Q: What does r2SCAN give for Sc3RuPd2Ge3 [Amm2]?
A: The K0 is 140 GPa.

Q: What does r2SCAN+U give for SnCrSbO6 [No. 163]?
A: The K0 is 210 GPa.